Relaxed structures from a DFT study of an O vacancy holding one H in amorphous In-Al-Zn oxide (In:Al:Zn = 3:1:2)

They can include metastable forms and reference structures, such as a clean host or a free molecule. Learned potentials proposed many of the starting structures, and made any amorphous part.

A periodic cell (Al11HIn33O87Zn22, charge +1), relaxed in r2SCAN:
154
Lattice="12.5392 0 0 0 12.5392 0 0 0 12.5392" pbc="T T T"
Zn 2.176 10.441 0.051
O 0.675 3.77 0.197
Zn 9.839 0.464 0.324
O 4.112 4.023 0.265
O 2.372 8.462 0.301
O 10.154 3.779 0.384
Zn 12.509 11.8 0.647
O 6.011 1.022 0.885
O 8.046 10.333 0.886
O 11.736 1.033 0.963
Zn 4.135 0.181 1.124
O 12.325 6.245 1.073
In 10.285 6.965 1.14
O 2.735 1.538 1.172
O 8.188 7.366 1.203
Zn 0.654 8.312 1.282
O 4.922 8.151 1.423
O 6.268 4.896 1.528
Zn 6.989 11.977 1.494
Zn 6.482 2.811 1.613
O 1.034 10.491 1.628
In 6.718 9.032 1.82
In 9.975 10.449 1.844
O 8.781 0.208 1.852
O 11.23 8.68 1.855
Al 9.78 3.771 2.068
In 0.398 4.503 2.183
In 4.213 4.611 2.271
Zn 3.203 8.171 2.316
O 8.353 2.856 2.528
O 9.62 5.478 2.617
O 11.297 3.293 2.805
In 7.488 5.978 2.789
O 6.179 10.832 2.84
O 11.423 11.681 2.921
O 2.273 4.031 2.997
O 3.761 12.325 3.033
In 11.647 1.279 3.115
O 1.425 7.696 3.066
Al 8.481 1.243 3.227
O 4.999 2.867 3.194
In 2.945 1.729 3.303
O 3.962 6.339 3.424
Zn 0.812 11.279 3.355
O 6.973 7.873 3.627
Zn 12.188 8.373 3.748
O 1.004 0.724 3.774
O 9.172 10.395 3.766
Al 4.722 11.092 3.76
O 3.973 9.451 3.949
O 7.06 1.032 4.22
O 0.036 5.356 4.179
Zn 10.681 5.852 4.229
O 9.832 0.955 4.297
Zn 5.075 7.666 4.297
In 2.088 5.969 4.418
O 7.282 4.831 4.497
O 10.581 7.74 4.616
Zn 10.466 11.486 4.641
In 6.392 2.97 4.841
In 8.649 8.706 4.765
O 0.4 9.852 4.774
Zn 7.211 11.961 5.262
In 2.406 9.479 5.372
O 2.985 1.699 5.494
O 5.152 11.533 5.477
O 11.789 2.202 5.621
O 2.538 7.466 5.743
In 0.703 0.678 5.934
O 7.537 10.077 5.923
O 2.038 11.527 5.945
In 12.396 4.147 5.979
O 1.98 4.394 5.968
Zn 8.511 4.827 6.001
O 10.459 5.188 6.098
O 8.418 7.119 6.124
O 4.938 3.776 6.183
O 5.49 7.731 6.213
O 11.45 11.98 6.221
Al 3.243 3.231 6.33
In 9.871 1.447 6.377
O 8.172 2.881 6.431
In 5.652 9.836 6.712
In 12.203 10.069 6.827
In 3.619 12.509 6.785
In 10.443 7.27 6.909
O 8.357 12.498 6.894
Al 6.913 7.085 6.998
O 10.161 9.453 6.977
O 12.404 7.911 7.131
Zn 3.637 7.278 7.248
O 3.676 9.647 7.166
O 6.967 5.383 7.477
Al 5.392 4.599 7.703
O 5.166 0.881 7.791
In 8.675 10.552 7.8
O 1.189 1.018 7.934
O 3.25 2.789 8.046
O 12.255 3.898 8.063
Zn 6.84 0.107 8.242
O 4.157 5.697 8.185
Zn 7.699 2.984 8.342
O 10.315 1.818 8.464
O 7.077 7.856 8.54
O 1.1 10.081 8.509
O 6.589 10.666 8.461
Al 2.936 9.768 8.776
Al 4.618 2.123 8.932
O 5.83 3.408 8.925
Al 10.748 3.517 8.909
O 9.876 6.868 8.891
O 2.672 7.915 8.928
In 1.329 2.877 8.986
O 3.156 11.653 9.008
Zn 8.081 6.101 9.128
In 0.586 7.969 9.051
O 9.072 4.146 9.185
H 11.822 11.966 9.344
O 7.749 1.334 9.484
Al 9.443 0.771 9.636
O 9.432 11.523 9.569
In 1.17 12.245 9.582
Zn 6.122 9.016 9.654
In 3.001 5.935 9.944
O 4.24 9.58 10.084
O 0.938 6.328 10.261
O 11.611 8.73 10.266
O 2.494 3.956 10.355
Al 10.178 7.736 10.373
O 4.591 1.364 10.534
O 11.331 3.84 10.541
In 11.217 10.715 10.607
In 4.613 11.664 10.573
O 1.033 1.628 10.744
O 8.978 8.85 10.943
O 7.548 5.806 11.02
O 6.642 11.85 11.128
O 9.997 1.344 11.197
O 4.546 6.478 11.198
In 9.003 4.246 11.324
In 6.58 1.384 11.37
O 0.758 11.193 11.392
Zn 7.847 10.373 11.452
In 12.313 5.418 11.634
O 10.361 6.439 11.61
O 6.357 8.896 11.594
Zn 7.734 7.564 11.831
In 11.845 2.318 11.895
In 5.777 4.952 11.935
O 7.165 3.264 11.966
In 4.312 8.419 11.976
In 2.553 2.802 12.103
O 3.902 11.234 12.457
O 10.64 11.196 12.527

A periodic cell (Al11HIn33O87Zn22, charge +1), relaxed in HSE06:
154
Lattice="12.5392 0 0 0 12.5392 0 0 0 12.5392" pbc="T T T"
Zn 2.167 10.432 0.05
O 0.665 3.769 0.19
Zn 9.857 0.457 0.326
O 4.097 4.053 0.277
O 2.39 8.464 0.309
O 10.129 3.82 0.372
Zn 12.504 11.784 0.636
O 6.021 1.004 0.873
O 11.748 1.034 0.938
O 8.041 10.334 0.903
Zn 4.129 0.201 1.128
O 12.327 6.22 1.074
In 10.296 6.951 1.138
O 2.746 1.578 1.181
O 8.207 7.37 1.216
Zn 0.666 8.273 1.281
O 4.932 8.17 1.425
O 6.263 4.912 1.533
Zn 7.006 11.986 1.547
Zn 6.483 2.806 1.607
O 1.036 10.498 1.631
O 11.237 8.661 1.847
In 6.723 9.032 1.84
In 9.991 10.418 1.829
O 8.785 0.235 1.857
Al 9.791 3.783 2.058
In 0.404 4.497 2.18
In 4.209 4.612 2.281
Zn 3.207 8.18 2.324
O 8.366 2.871 2.516
O 9.636 5.481 2.624
O 11.308 3.276 2.772
In 7.505 5.976 2.778
O 6.167 10.825 2.845
O 11.421 11.684 2.897
O 2.271 4.039 2.99
O 3.765 12.339 3.039
In 11.651 1.269 3.081
O 1.419 7.675 3.062
Al 8.501 1.269 3.229
O 5.01 2.88 3.181
In 2.934 1.729 3.305
O 3.954 6.334 3.428
Zn 0.806 11.276 3.361
O 6.986 7.861 3.625
O 9.21 10.35 3.743
O 0.984 0.735 3.795
Zn 12.19 8.377 3.757
Al 4.713 11.095 3.759
O 3.964 9.459 3.957
O 7.08 1.073 4.221
O 0.042 5.328 4.187
Zn 10.699 5.86 4.244
O 9.851 0.967 4.295
Zn 5.081 7.655 4.298
In 2.079 5.976 4.421
O 7.301 4.832 4.48
O 10.581 7.742 4.633
Zn 10.461 11.495 4.616
In 6.388 2.997 4.822
In 8.649 8.703 4.776
O 0.429 9.84 4.79
Zn 7.187 12.012 5.29
In 2.427 9.491 5.4
O 3.016 1.717 5.471
O 5.155 11.538 5.471
O 11.78 2.201 5.671
O 2.543 7.474 5.737
In 0.667 0.65 5.949
O 7.55 10.105 5.899
O 2.067 11.546 5.926
In 12.395 4.14 5.995
O 1.976 4.394 5.964
Zn 8.507 4.832 6.006
O 10.462 5.192 6.109
O 8.409 7.136 6.146
O 4.938 3.779 6.17
O 5.502 7.743 6.213
O 11.458 11.935 6.207
Al 3.243 3.239 6.321
In 9.852 1.478 6.373
O 8.18 2.89 6.429
In 3.627 0 6.749
In 5.673 9.842 6.693
In 12.191 10.03 6.821
In 10.426 7.262 6.93
O 8.349 12.527 6.903
Al 6.904 7.072 7.013
O 10.156 9.443 6.985
Zn 3.637 7.276 7.248
O 12.38 7.887 7.156
O 3.704 9.651 7.174
O 6.962 5.366 7.465
Al 5.385 4.59 7.695
O 5.16 0.841 7.809
In 8.707 10.595 7.764
O 1.199 1.013 7.926
O 3.254 2.782 8.031
O 12.264 3.893 8.078
O 4.15 5.685 8.181
Zn 6.832 0.068 8.32
Zn 7.701 2.981 8.338
O 6.634 10.622 8.432
O 10.31 1.832 8.46
O 1.102 10.062 8.472
O 7.022 7.79 8.574
Al 2.938 9.764 8.773
Al 4.617 2.11 8.918
O 5.826 3.39 8.899
Al 10.754 3.519 8.924
O 9.857 6.87 8.905
O 2.669 7.912 8.922
In 1.338 2.864 8.981
O 3.133 11.639 9.027
In 0.591 7.968 9.055
O 9.073 4.134 9.213
Zn 8.063 6.105 9.158
H 11.832 11.972 9.329
O 7.752 1.34 9.5
O 9.461 11.548 9.536
Al 9.449 0.788 9.635
In 1.166 12.242 9.572
Zn 6.115 9.02 9.653
In 2.998 5.926 9.938
O 4.229 9.575 10.099
O 11.596 8.761 10.217
O 2.489 3.952 10.347
O 0.95 6.351 10.292
Al 10.176 7.759 10.368
O 4.584 1.362 10.521
O 11.345 3.838 10.548
In 11.216 10.73 10.597
In 4.567 11.663 10.584
O 1.036 1.628 10.731
O 8.967 8.86 10.939
O 6.611 11.844 11.044
O 7.551 5.784 11.058
O 10 1.357 11.197
O 4.527 6.463 11.203
In 8.951 4.185 11.328
In 6.548 1.365 11.364
O 0.749 11.19 11.378
Zn 7.803 10.363 11.478
In 12.3 5.42 11.628
O 10.4 6.494 11.617
O 6.352 8.874 11.594
Zn 7.755 7.562 11.843
In 11.864 2.311 11.873
O 7.117 3.244 11.963
In 5.766 4.963 11.96
In 4.319 8.396 11.98
In 2.544 2.836 12.114
O 10.633 11.185 12.52
O 3.873 11.267 12.459

A periodic cell (Al11In33O88Zn22), relaxed in r2SCAN:
154
Lattice="12.5392 0 0 0 12.5392 0 0 0 12.5392" pbc="T T T"
Zn 2.187 10.441 0.035
O 10.622 11.223 0.035
O 0.716 3.635 0.128
Zn 9.865 0.522 0.314
O 4.089 4.215 0.277
O 2.375 8.462 0.262
O 9.936 4.482 0.478
Zn 12.496 11.74 0.699
O 6.104 0.959 0.842
O 11.764 1.031 0.869
O 8.091 10.297 0.922
Zn 4.226 0.16 1.08
O 2.888 1.577 1.146
O 12.429 6.117 1.06
In 10.307 6.767 1.064
O 8.239 7.339 1.209
Zn 0.707 7.986 1.178
O 4.925 8.195 1.425
Zn 6.517 2.788 1.536
O 6.305 4.927 1.544
Zn 7.071 11.959 1.528
O 1.151 10.594 1.64
O 11.284 8.56 1.79
In 6.758 9.002 1.826
In 10.033 10.357 1.838
O 8.852 0.188 1.881
Al 9.781 3.895 2.096
In 0.489 4.393 2.138
In 4.291 4.629 2.308
Zn 3.226 8.215 2.328
O 8.409 2.866 2.456
O 11.316 3.269 2.65
O 9.657 5.529 2.829
In 7.539 5.987 2.811
O 6.248 10.816 2.877
O 11.489 11.674 2.887
In 11.68 1.275 3.03
O 2.348 3.998 3.005
O 1.473 7.662 3.033
O 3.811 12.311 3.001
Al 8.543 1.272 3.2
O 5.071 2.854 3.172
In 3.029 1.731 3.275
Zn 0.91 11.333 3.367
O 4.011 6.338 3.467
O 7.017 7.879 3.642
Zn 12.237 8.438 3.638
O 1.04 0.794 3.742
Al 4.761 11.08 3.745
O 9.241 10.39 3.76
O 4.005 9.445 3.943
O 7.126 1.038 4.188
O 0.117 5.265 4.174
O 9.913 1.004 4.261
Zn 10.834 5.916 4.288
Zn 5.129 7.66 4.326
In 2.124 5.961 4.418
O 7.302 4.835 4.507
Zn 10.511 11.527 4.609
O 10.701 7.795 4.652
O 0.465 9.866 4.733
In 6.453 2.964 4.84
In 8.737 8.699 4.771
Zn 7.277 11.897 5.14
In 2.446 9.486 5.369
O 5.2 11.523 5.448
O 3.049 1.712 5.474
O 11.838 2.241 5.648
O 2.577 7.469 5.74
In 0.748 0.711 5.912
O 7.569 10.042 5.891
O 2.096 11.568 5.883
In 12.458 4.162 6.047
O 2.044 4.394 6.022
Zn 8.57 4.866 5.98
O 10.542 5.212 6.149
O 8.482 7.105 6.112
O 4.996 3.809 6.171
O 5.543 7.733 6.245
O 11.518 11.992 6.187
Al 3.323 3.231 6.327
In 9.91 1.472 6.355
O 8.225 2.909 6.379
In 5.699 9.845 6.711
In 3.695 12.51 6.744
O 8.444 12.46 6.738
In 12.23 10.072 6.778
In 10.512 7.295 6.921
O 10.185 9.464 6.877
Al 6.991 7.107 7.023
O 12.477 7.954 7.149
O 3.707 9.683 7.14
Zn 3.679 7.283 7.244
O 7.034 5.409 7.49
O 5.269 0.891 7.687
Al 5.463 4.625 7.701
In 8.733 10.567 7.761
O 1.144 1.049 7.937
O 3.362 2.74 8.037
Zn 6.957 0.124 8.106
O 12.34 3.967 8.159
O 4.208 5.714 8.193
Zn 7.816 2.958 8.31
O 10.305 1.919 8.403
O 6.646 10.687 8.423
O 1.117 10.215 8.498
O 7.167 7.882 8.556
Al 2.986 9.838 8.757
Al 4.773 2.088 8.894
In 1.474 2.907 8.948
O 5.934 3.408 8.876
Al 10.804 3.54 8.933
O 9.93 6.903 8.879
O 2.689 7.99 8.907
O 3.231 11.705 8.966
In 0.619 8.04 9.087
O 9.131 4.172 9.219
Zn 8.174 6.067 9.176
O 7.877 1.266 9.336
O 9.545 11.527 9.466
In 1.222 12.29 9.574
Al 9.695 0.8 9.717
Zn 6.2 9.039 9.661
In 3.032 6.015 9.948
O 11.566 8.948 10.025
O 4.308 9.618 10.048
O 11.488 0.451 10.293
O 2.53 4.051 10.336
O 0.964 6.393 10.304
Al 10.255 7.835 10.321
O 4.807 1.336 10.485
O 11.316 3.626 10.639
In 11.223 10.86 10.641
In 4.699 11.702 10.55
O 1.512 1.601 10.703
O 7.635 5.744 11.045
O 9.004 8.84 10.962
O 6.729 11.772 11.115
O 4.603 6.559 11.159
In 6.87 1.292 11.316
In 8.935 3.911 11.349
O 0.776 11.18 11.334
O 9.291 1.596 11.377
O 10.679 6.656 11.542
Zn 7.889 10.319 11.494
In 12.19 1.985 11.643
In 12.332 5.299 11.585
O 6.406 8.851 11.608
Zn 7.804 7.51 11.824
O 7.016 3.248 12.007
In 5.814 5.038 11.952
In 4.346 8.485 11.969
In 2.709 2.863 12.084
O 3.936 11.204 12.412

A periodic cell (Al11HIn33O87Zn22, net moment 1 μB), relaxed in r2SCAN:
154
Lattice="12.5392 0 0 0 12.5392 0 0 0 12.5392" pbc="T T T"
O 0.676 3.599 0.145
Zn 9.615 0.549 0.2
O 4.139 4.101 0.324
O 10.101 4.352 0.3
O 5.963 0.996 0.842
O 11.265 1.263 0.836
Zn 4.124 0.186 0.973
Zn 1.114 7.544 0.955
O 7.783 10.312 1.02
O 12.364 6.123 1.071
In 10.341 7.083 1.13
O 2.769 1.561 1.151
O 8.241 7.439 1.229
Zn 12.441 10.532 1.322
Zn 6.484 2.83 1.522
O 6.312 5.082 1.468
O 4.556 8.422 1.472
Zn 6.837 12.003 1.597
O 11.191 8.935 1.793
In 6.493 8.988 1.815
O 8.687 0.161 1.868
In 9.671 10.659 1.876
Al 9.851 3.892 1.961
O 1.757 10.442 2.015
In 0.46 4.361 2.155
O 8.44 2.882 2.293
In 4.351 4.786 2.287
Zn 2.961 8.906 2.437
O 9.703 5.563 2.647
O 11.313 3.305 2.725
O 11.507 11.595 2.672
In 7.584 6.03 2.786
In 11.646 1.211 2.855
O 2.381 4.098 2.919
O 1.422 7.685 2.912
O 3.803 12.39 3.03
O 5.121 2.963 3.133
O 6.243 10.882 3.103
Al 8.556 1.337 3.161
In 3.113 1.982 3.225
Zn 1.884 11.822 3.305
O 1.031 1.018 3.645
O 4.071 6.285 3.638
O 6.941 7.903 3.609
Zn 12.213 8.457 3.575
O 9.231 10.569 3.947
Al 4.739 11.187 3.932
O 9.966 1.048 4.147
O 0.111 5.301 4.143
O 3.931 9.561 4.092
O 7.166 1.066 4.187
Zn 10.811 5.906 4.205
O 7.384 4.786 4.422
In 2.114 6.009 4.365
Zn 5.058 7.735 4.37
O 10.591 7.79 4.502
Zn 11.032 11.145 4.523
In 8.681 8.733 4.769
In 6.444 2.965 4.875
O 0.156 9.776 4.946
Zn 7.57 11.702 4.852
O 3.137 1.876 5.366
In 2.23 9.527 5.43
O 2.116 11.671 5.457
O 5.063 11.609 5.616
O 11.789 2.248 5.749
O 2.367 7.507 5.731
In 0.648 0.712 5.787
Zn 8.615 4.857 5.887
O 7.415 9.982 5.889
In 12.451 4.174 6.013
O 2.019 4.459 5.972
O 10.548 5.235 6.089
O 8.431 7.055 6.068
O 5.033 3.955 6.187
O 11.507 11.981 6.216
In 9.916 1.299 6.276
Al 3.348 3.36 6.295
O 5.468 7.739 6.278
O 8.214 2.937 6.374
In 3.54 0.141 6.711
O 8.424 12.366 6.657
In 5.564 9.897 6.803
In 10.424 7.258 6.924
O 10.015 9.417 6.89
Al 6.985 7.273 7.039
In 12.032 9.992 7.001
O 3.559 9.52 7.135
Zn 3.544 7.315 7.2
O 12.335 7.886 7.35
O 5.157 1.128 7.536
Zn 6.798 0.229 7.656
O 1.475 0.965 7.703
Al 5.402 4.775 7.749
O 6.944 5.645 7.707
In 8.488 10.441 7.845
O 3.333 2.903 8.009
O 12.305 3.818 8.121
Zn 7.685 2.991 8.239
O 4.064 5.774 8.194
O 7.233 8.468 8.287
O 10.282 1.702 8.432
O 1.105 10.134 8.504
O 6.383 10.967 8.455
Al 2.957 9.713 8.778
Al 4.734 2.198 8.861
In 1.463 2.86 8.916
Al 10.796 3.331 8.919
O 5.876 3.544 8.923
O 9.838 6.897 8.912
O 3.25 11.606 8.856
O 2.536 7.922 9.021
O 7.58 1.258 9.151
O 9.139 4.026 9.193
Zn 8.254 5.859 9.181
In 0.485 7.979 9.298
O 9.527 11.555 9.416
In 1.258 12.194 9.359
Al 9.241 0.761 9.552
Zn 6.338 9.038 9.841
In 2.882 5.96 9.956
O 11.412 9.067 10.026
O 4.332 9.528 9.996
O 2.541 3.954 10.341
Al 10.112 7.924 10.313
In 4.809 11.624 10.344
O 4.738 1.311 10.385
O 0.79 6.243 10.406
H 11.36 0.52 10.641
O 1.409 1.485 10.594
O 11.33 3.448 10.594
In 11.259 11.035 10.731
O 8.712 8.813 10.799
O 7.619 5.689 11.025
O 9.033 1.536 11.198
O 4.444 6.461 11.208
O 6.733 11.751 11.193
In 6.702 1.278 11.294
In 8.864 3.785 11.334
In 12.018 5.19 11.647
O 10.574 6.815 11.61
Zn 8.119 10.476 11.603
In 12.21 1.875 11.728
O 6.264 8.707 11.749
In 5.764 5.004 11.882
Zn 7.747 7.455 11.874
In 4.203 8.426 11.918
O 6.945 3.218 12.021
In 2.664 2.873 12.104
O 0.35 11.087 12.065
O 3.849 11.321 12.225
O 2.137 8.556 12.305
O 9.922 11.178 12.32
Zn 2.138 10.58 12.487

A periodic cell (Al11HIn33O87Zn22, net moment 1 μB), relaxed in HSE06:
154
Lattice="12.5392 0 0 0 12.5392 0 0 0 12.5392" pbc="T T T"
O 0.669 3.606 0.146
Zn 9.638 0.552 0.198
O 4.114 4.152 0.328
O 10.093 4.32 0.28
O 5.971 0.991 0.833
O 11.308 1.237 0.819
Zn 4.113 0.226 0.983
Zn 1.129 7.51 0.962
O 7.759 10.315 1.046
O 12.363 6.109 1.071
In 10.336 7.091 1.122
O 2.778 1.615 1.161
O 8.238 7.436 1.236
Zn 12.432 10.533 1.334
Zn 6.494 2.823 1.516
O 6.309 5.071 1.478
O 4.605 8.46 1.464
Zn 6.849 12.023 1.627
O 11.169 8.932 1.793
O 8.7 0.17 1.874
Al 9.862 3.891 1.945
In 6.508 9.008 1.901
In 9.663 10.655 1.863
O 1.743 10.442 2.034
In 0.458 4.361 2.156
O 8.456 2.882 2.286
In 4.35 4.774 2.295
Zn 2.974 8.909 2.417
O 9.716 5.561 2.628
O 11.321 3.293 2.702
O 11.484 11.594 2.674
In 11.648 1.204 2.837
In 7.598 6.021 2.77
O 2.373 4.099 2.914
O 1.434 7.674 2.912
O 3.795 12.405 3.033
O 5.118 2.965 3.132
O 6.24 10.906 3.133
Al 8.575 1.347 3.163
In 3.102 1.996 3.234
Zn 1.883 11.821 3.325
O 4.061 6.274 3.629
O 6.956 7.877 3.632
Zn 12.221 8.468 3.573
O 1.011 1.016 3.662
O 9.211 10.544 3.924
Al 4.722 11.201 3.936
O 9.981 1.044 4.149
O 0.118 5.284 4.147
O 3.933 9.569 4.087
O 7.183 1.096 4.185
Zn 10.822 5.909 4.203
O 7.402 4.78 4.403
In 2.108 6.011 4.369
Zn 5.061 7.693 4.397
O 10.593 7.788 4.49
Zn 10.976 11.182 4.519
In 8.704 8.72 4.789
Zn 7.571 11.697 4.842
In 6.447 2.982 4.861
O 0.198 9.761 4.951
O 3.163 1.893 5.354
In 2.253 9.528 5.434
O 2.118 11.677 5.459
O 5.048 11.618 5.614
O 2.409 7.508 5.717
In 0.615 0.69 5.79
O 11.774 2.239 5.775
Zn 8.616 4.859 5.887
O 7.425 9.965 5.882
In 12.448 4.159 6.016
O 2.013 4.452 5.967
O 10.559 5.236 6.086
O 8.443 7.043 6.082
O 5.038 3.958 6.183
O 11.507 11.952 6.21
In 9.887 1.322 6.278
Al 3.351 3.367 6.294
O 5.486 7.752 6.3
O 8.22 2.941 6.374
O 8.42 12.366 6.642
In 3.525 0.164 6.697
In 5.563 9.907 6.761
O 10.023 9.399 6.877
In 10.417 7.237 6.953
In 12.039 9.96 6.966
Al 7.003 7.281 7.059
O 3.572 9.531 7.135
Zn 3.546 7.322 7.22
O 12.325 7.861 7.345
O 5.145 1.102 7.545
Zn 6.793 0.205 7.686
O 1.483 0.973 7.672
Al 5.403 4.774 7.747
O 6.942 5.648 7.715
In 8.505 10.434 7.823
O 3.333 2.906 8.006
O 12.31 3.804 8.121
Zn 7.7 2.989 8.247
O 4.064 5.767 8.201
O 7.293 8.441 8.315
O 10.273 1.708 8.432
O 6.412 10.914 8.415
O 1.097 10.126 8.452
Al 4.737 2.195 8.847
Al 2.942 9.732 8.767
In 1.47 2.861 8.915
Al 10.8 3.328 8.93
O 5.88 3.533 8.9
O 9.85 6.884 8.936
O 3.216 11.62 8.861
O 2.539 7.93 9.017
O 7.591 1.25 9.147
O 9.144 4.025 9.218
Zn 8.244 5.873 9.206
In 0.492 7.967 9.272
In 1.217 12.199 9.312
O 9.537 11.55 9.394
Al 9.251 0.754 9.557
Zn 6.288 9.129 9.762
In 2.893 5.963 9.964
O 11.437 9.047 10.023
O 4.289 9.567 10.01
O 2.534 3.96 10.342
Al 10.139 7.911 10.332
O 4.743 1.321 10.375
O 0.808 6.256 10.412
In 4.722 11.659 10.391
H 11.332 0.504 10.646
O 1.384 1.49 10.567
O 11.361 3.455 10.587
In 11.227 11 10.747
O 8.784 8.816 10.868
O 7.608 5.691 11.049
O 6.684 11.746 11.147
O 9.015 1.534 11.201
O 4.451 6.462 11.21
In 6.701 1.265 11.279
In 8.835 3.783 11.339
In 12.031 5.19 11.64
O 10.602 6.798 11.622
Zn 8.055 10.453 11.621
In 12.209 1.88 11.708
O 6.279 8.744 11.66
In 5.763 5.012 11.903
Zn 7.737 7.486 11.869
In 4.248 8.423 11.916
O 6.92 3.211 12.001
In 2.646 2.921 12.12
O 0.317 11.022 12.06
O 3.79 11.374 12.243
O 9.887 11.18 12.321
O 2.204 8.538 12.371
Zn 2.115 10.551 12.5

A periodic cell (Al11HIn33O87Zn22, charge -1), relaxed in r2SCAN:
154
Lattice="12.5392 0 0 0 12.5392 0 0 0 12.5392" pbc="T T T"
Zn 9.67 0.549 0.18
O 0.669 3.64 0.154
O 4.114 4.101 0.328
O 10.068 4.41 0.324
O 5.962 0.994 0.844
O 11.221 1.4 0.881
Zn 4.124 0.189 1.003
Zn 1.116 7.555 0.961
O 7.818 10.316 0.96
O 12.355 6.144 1.076
In 10.327 7.07 1.131
O 2.769 1.567 1.166
O 8.233 7.428 1.204
Zn 12.459 10.474 1.426
Zn 6.476 2.832 1.513
O 6.294 5.085 1.472
O 4.567 8.402 1.483
Zn 6.853 11.987 1.556
In 6.517 8.984 1.742
O 8.694 0.161 1.843
O 11.171 8.915 1.833
In 9.69 10.67 1.832
Al 9.848 3.896 1.973
O 1.782 10.421 2.081
In 0.454 4.384 2.163
O 8.435 2.885 2.295
In 4.333 4.784 2.287
Zn 2.977 8.889 2.459
O 9.685 5.569 2.669
O 11.496 11.62 2.68
O 11.308 3.347 2.776
In 7.571 6.029 2.783
In 11.65 1.237 2.876
O 2.369 4.099 2.937
O 1.429 7.657 2.92
O 3.813 12.389 3.047
Al 8.556 1.329 3.141
O 5.116 2.96 3.126
O 6.237 10.866 3.057
In 3.108 1.979 3.233
Zn 1.899 11.809 3.352
O 4.074 6.276 3.65
O 6.95 7.916 3.572
Zn 12.22 8.423 3.6
O 1.033 1.014 3.666
O 9.227 10.563 3.91
Al 4.756 11.175 3.93
O 9.956 1.054 4.147
O 3.938 9.555 4.114
O 7.165 1.053 4.166
O 0.112 5.314 4.173
Zn 10.801 5.885 4.221
Zn 5.067 7.754 4.33
O 7.367 4.777 4.417
In 2.119 6.01 4.386
O 10.589 7.775 4.52
Zn 11.004 11.168 4.512
In 8.681 8.726 4.737
Zn 7.583 11.706 4.844
In 6.439 2.949 4.86
O 0.176 9.773 4.921
O 3.167 1.866 5.364
In 2.242 9.527 5.492
O 2.126 11.664 5.467
O 5.086 11.602 5.615
In 0.64 0.698 5.797
O 11.786 2.244 5.753
O 2.378 7.502 5.757
Zn 8.59 4.838 5.888
O 7.451 9.986 5.871
In 12.45 4.172 6.034
O 2.022 4.445 5.98
O 8.42 7.049 6.045
O 10.522 5.195 6.096
O 5.038 3.936 6.184
O 5.489 7.71 6.233
O 11.497 11.97 6.203
In 9.912 1.306 6.283
Al 3.351 3.345 6.298
O 8.199 2.915 6.367
O 8.43 12.37 6.648
In 3.54 0.123 6.73
In 5.622 9.88 6.797
In 10.386 7.228 6.92
O 10.011 9.402 6.902
Al 6.982 7.248 7.028
In 12.025 9.938 6.951
O 3.647 9.491 7.139
Zn 3.605 7.313 7.19
O 12.311 7.79 7.277
O 5.154 1.097 7.569
Zn 6.811 0.223 7.677
O 1.508 0.966 7.681
Al 5.415 4.753 7.742
O 6.966 5.612 7.681
In 8.52 10.465 7.857
O 3.342 2.901 8.011
O 12.313 3.8 8.14
Zn 7.695 2.979 8.243
O 4.1 5.773 8.193
O 1.18 9.997 8.239
O 7.189 8.443 8.276
O 10.278 1.714 8.447
O 6.432 10.951 8.451
Al 2.974 9.699 8.75
Al 4.731 2.193 8.87
In 1.479 2.832 8.939
Al 10.79 3.345 8.935
O 5.882 3.529 8.921
O 9.824 6.898 8.917
O 3.187 11.586 8.869
O 2.571 7.907 9.035
O 7.593 1.255 9.155
O 9.125 4.03 9.191
Zn 8.244 5.861 9.187
In 0.501 7.953 9.199
In 1.095 12.114 9.258
O 9.495 11.565 9.461
Al 9.259 0.775 9.598
Zn 6.356 9.094 9.851
In 2.894 5.963 9.95
O 11.453 9.059 9.976
O 4.338 9.544 10.002
O 2.577 3.965 10.329
Al 10.132 7.954 10.295
O 4.723 1.316 10.4
O 0.79 6.247 10.375
In 4.741 11.642 10.374
O 1.415 1.539 10.644
O 11.283 3.503 10.618
In 11.415 11.084 10.675
H 11.165 0.688 10.768
O 8.709 8.834 10.754
O 7.607 5.693 11.023
O 8.954 1.559 11.237
O 4.435 6.469 11.223
O 6.697 11.74 11.189
In 6.696 1.276 11.299
In 8.853 3.799 11.35
Zn 8.206 10.556 11.525
In 12.021 5.227 11.639
O 10.573 6.851 11.607
In 12.195 1.9 11.729
Zn 7.762 7.472 11.839
O 6.259 8.698 11.764
In 5.747 5.013 11.892
In 4.196 8.439 11.921
O 6.916 3.233 12.024
In 2.64 2.866 12.095
O 0.324 11.078 12.218
O 2.143 8.576 12.334
O 9.989 11.195 12.267
O 3.851 11.304 12.273
Zn 2.118 10.617 12.524
